crystal	space group	theory	maximum plasma frequency [eV]	ratio of the largest to the intermediate principal plasma frequency
KMo6S6 (potassium molybdenum sulfide)	P-6, #174	r2SCAN+rVV10	3.20	10.1
Cs2Ni3As3 (cesium nickel arsenide)	P-6m2, #187	r2SCAN+rVV10	4.48	6.4
La5B2O2N4	C2/m	r2SCAN+rVV10	3.54	1.4
Cs2Tc3Ge3 (cesium technetium germanide)	P-6m2, #187	r2SCAN+rVV10	3.31	6.4
Li2Rh3B2 (lithium rhodium boride)	Pbam, #55	r2SCAN+rVV10	4.31	1.2
Lu7Te	Cmcm	r2SCAN+rVV10	3.07	2.4
Y-Ir compound Y5Ir3	P63/mcm, #193	r2SCAN+rVV10	2.34	1.2
TaNbSe4S2	Pm, #6	r2SCAN+rVV10	7.44	2.2